Calculated properties

- NaLiTaNbS6 (space group R3, No. 146): DFT-PBEsol ΔH_mix relative to Li2TaNbS6 (R3) and Na2TaNbS6 (R3) 8.575 meV atom⁻¹